According to PBEsol, PbPdF6 (R-3m) has a CBM effective mass of 0.64 m_e.

At the PBEsol level, Ba2SbBr (R-3m) shows a CBM effective mass of 0.38 m_e.

In the lab, unstrained AlAs (F-43m) shows an electron mass of 0.35 m_e (density-of-states, approximate). At the rVV10 level, WZ AlAs (uniaxially strained by -1% along [0001]) shows a CBM effective mass of 0.18 m_e.

According to PBEsol, Zr2Y2Se7 (C2/m) has a CBM effective mass of 0.77 m_e.

According to r²SCAN+D3(BJ), SnZr4S10 (C2/m) has a CBM effective mass of 0.64 m_e.

At the AM05+U level, V2MnBaK2O8 (P-3m1) ((11-20) biaxial strain, ε = +2%) (remark: doubtful: the result may have an error that comes from the set-up or the analysis) shows a CBM effective mass of 2.21 m_e.

According to r²SCAN, H4Hg2N2BrCl (Pmm2) ((001) biaxial strain, ε = -2.4%) has a CBM effective mass of 0.51 m_e.

At the mBJ level, beta-SnSe (uniaxially strained by +2% along [001]) shows a CBM effective mass of 0.22 m_e.

At the r²SCAN level, Sr3CaO12 (C2) (+1.8% shear strain between [010] and [001]) shows a CBM effective mass of 1.40 m_e.

At the PBEsol level, BaSiSe3 (C2/m) (remark: doubtful) shows a CBM effective mass of 0.71 m_e.

At the r²SCAN+D3(BJ) level, C5H5BrIN (P21/m) (remark: doubtful) shows a CBM effective mass of 2.93 m_e.

According to rSCAN, Hg3Mg5S7Se (P3m1) (+1% biaxial strain in the (0001) plane) has a CBM effective mass of 0.19 m_e.

According to HSE06, GaLaN2 (P3121) (-3.6% strain along [0001], no Poisson relaxation) has a CBM effective mass of 1.07 m_e.

At the PBEsol level, RuCu2O2F4 (C2/m) shows a CBM effective mass of 1.43 m_e.

At the PBEsol level, A-type Y2O3 (uniaxially strained by -1.2% along [1-100]) shows a CBM effective mass of 0.78 m_e.

According to r²SCAN+rVV10, La2Mg3O6 (R3m) has a CBM effective mass of 0.60 m_e.

At the SCAN level, Ga2Si2S7 (C2/m) shows a CBM effective mass of 0.73 m_e.

At the LDA level, BiMnRbCl6 (P312) (remark: doubtful) shows a CBM effective mass of 6.90 m_e.

At the AM05 level, Pb3Ti2SnO9 (Cm) (remark: doubtful) shows a CBM effective mass of 1.34 m_e.

At the r²SCAN+D3(BJ) level, C16F8I2 (P21/c) (P = 6 GPa) (remark: doubtful) shows a CBM effective mass of 2.00 m_e.

According to HSE06+D3, C5H10N2O7P2 (P-1) (at 4 GPa) (remark: doubtful) has a CBM effective mass of 3.71 m_e.

At the r²SCAN level, Ag2CdSiS2Se2 (C2) shows a CBM effective mass of 0.17 m_e.

At the r²SCAN level, HfSnS4 (P-4m2) (remark: doubtful) shows a CBM effective mass of 0.66 m_e.

At the r²SCAN level, Cr2Ag2O7 (C2/m) (remark: doubtful) shows a CBM effective mass of 1.28 m_e.

At the LDA level, post-perovskite MgGeO3 (Cmcm) ((001) biaxial strain, ε = +1%) shows a CBM effective mass of 0.29 m_e.

According to MGGAC, RbBrF2 (R-3m) has a CBM effective mass of 1.13 m_e.

According to LMBJ, BiSr2CsO5 (Immm) has a CBM effective mass of 0.84 m_e.

According to PBEsol, Ag4SiGeS6 (P1) (uniaxially strained by -2% along [100]) has a CBM effective mass of 0.16 m_e.

According to HISS, C10H18Br2N4S2Sn (P-1) (-2.4% uniaxial strain along [010]) (remark: doubtful: the cells may differ in a second way, such as a distortion that only some of them made, so their differences needn't come from the stated change) has a CBM effective mass of 2.65 m_e.

At the PBEsol level, ZnHg2Mg2Te5 (I-4m2) ((001) biaxial strain, ε = -1%) shows a CBM effective mass of 0.06 m_e.

At the HSE06+D3(BJ) level, C18H10Cl2O2S2 (P-1) (remark: doubtful) shows a CBM effective mass of 5.05 m_e.

According to LDA, ScCsS2 (P63/mmc) has a CBM effective mass of 0.49 m_e.